DFT results

[r2SCAN ΔSCF] amorphous indium zinc oxide with an atomic In:Zn ratio of 2:1, O atom (of those within 4 Å) whose 1s level changes most at an O vacancy holding one H (charge -1; with two electrons trapped on metals) (remark: not checked against measurements; a learned potential made the glass; most sites may ionize in a larger cell; some sites aren't minima in HSE06; some sites include a lasting rearrangement of the glass; most sites are probably less stable than at charge +1): dispersion (1 s.d.) of oxygen 1s core-level shifts among 22 sites = 0.40 eV